DFT results

Task: estimate the rVV10 result for ordered WTaS₃.₅Se₀.₅ (#156).
Answer: formation energy -0.95 eV atom⁻¹

Task: estimate the optB86b-vdW result for LaIBr₂ (#36).
Answer: formation energy -2.22 eV atom⁻¹